Calculated properties

DFT-r2SCAN predicts that TaV$_{2}$N [C2/m] has a shear modulus of 120 GPa, a Young's modulus of 310 GPa, a Poisson ratio of 0.29, a density of 9.99 g/cm³, a hydrostatic bulk modulus of 251 GPa and a universal anisotropy index of 0.31.